Within DFT-r2SCAN, the (0001) surface of Hf2Zr2C3O in R-3m is found to have a γ_surf of 1.23 J m-2.

Y2CoSi2 in C2/m was studied in DFT-r2SCAN (remark: the magnetic order is undecided), where its magnetic moment per atom equals 0.26 μ_B/atom.